Simulation summary

| Formula | System | Method | Remark | O 1s binding energy (referenced to the vacuum level of the adsorbate-free surface, calibrated to one measured line) [eV] | O 1s core-level shift with respect to the substrate line [eV] | Initial-state contribution to the O 1s core-level shift relative to the substrate peak [eV] | O 1s final-state shift vs. the substrate line [eV] |
|---|---|---|---|---|---|---|---|
| OH-terminated amorphous SiO₂ (4.1 OH nm⁻²) | surface O atom (bonded to H and Si, and to Mo of the adsorbate; donating an H bond to O; level with the adsorbate-free surface's top heavy atom) beside intact adsorbed MoOCl4, coverage = 0.69/nm2 | r2SCAN ΔSCF on r2SCAN+rVV10 geometries | its lab check passed, but had no case like this; one small patch, and a learned potential made the glass; the surface is metastable, as it has a lower form | 538.33 | 0.13 | 0.11 | 0.02 |